B2 PdAl, point defect V_Pd (q = 0), 32-atom cell, Al-rich growth conditions by PET-OMat-S (machine-learned potential) -> defect formation energy 0.0 eV
Al₄Se₃S (No. 156), point defect Alᵢ (q = 0), 32 atoms per supercell, pure elements as reference by PBE+D3(BJ) -> defect formation energy 2.0 eV
TaWMo₂N₄ (No. 156), point defect V_N (q = 0) (next to 1 Mo and 3 W), 32 atoms per supercell, pure elements as reference by PBEsol -> defect formation energy 1.3 eV
Mg₂CdZn₃O₆ (No. 146), point defect V_Zn (q = 0), 24 atoms per supercell, pure elements as reference by PBEsol -> defect formation energy 5.6 eV
Mo4Se4TeS3 (Cm), neutral S-on-Se antisite (site 3 of 4), 24-atom cell, from the pure elements by PET-OMat-S (machine-learned potential) (remark: doubtful: it includes the strain energy of another functional's geometry) -> defect formation energy -0.4 eV
VTa₂NbO₈ (No. 35), point defect Nb_Ta (q = 0) (site 1 of 2), 24 atoms per supercell, pure elements as reference by PBE -> defect formation energy 0.5 eV
NbSe₂ (No. 194), point defect V_Nb (q = 0), 24-atom cell, Nb-rich growth conditions by LDA (remark: doubtful: it includes the strain energy of another functional's geometry) -> defect formation energy 4.2 eV
HfTaNbC3 (Imm2), neutral Hf-on-Ta antisite, 30-atom cell, from the pure elements by MS2 (remark: doubtful: it includes the strain energy of another functional's geometry) -> defect formation energy -0.9 eV